1. CuAl2-type iron digermanide: DFT (PBEsol) rigidity modulus 93 GPa, modulus of elasticity in tension 230 GPa
2. Gd2 O5 Zn2 [C222₁]: r2SCAN meta-GGA mean atomic volume 14 A^3/atom
3. SrErCuFeO5 [P4mm]: r2SCAN+U enthalpy of formation -2.5 eV/atom
4. Ga1 Mn2 Pd2 Zn1 [P4/mmm]: r2SCAN meta-GGA magnetic moment 0.0 Bohr magnetons per atom